First-principles data

r2SCAN run on Ca₃Ga₁₁ in Immm, orthorhombic finished: NN Ga–Ga separation = 2.52 Å, first-neighbor distance r(Ca–Ga) = 3.13 Å
r2SCAN run on Ca₈Pt₂Sb in C2/m, monoclinic finished: first-neighbor distance r(Ca–Pt) = 2.96 Å, first-neighbor distance r(Ca–Sb) = 3.28 Å
r2SCAN+U run on PbWF5 in C2/c finished: first-neighbor distance r(W–F) = 2.05 Å, first-neighbor distance r(Pb–F) = 2.38 Å
r2SCAN run on Nb₄RhPt₃ in P4/mmm, tetragonal finished: first-neighbor distance r(Nb–Rh) = 2.78 Å, NN Nb–Nb separation = 2.81 Å, NN Pt–Pt separation = 2.81 Å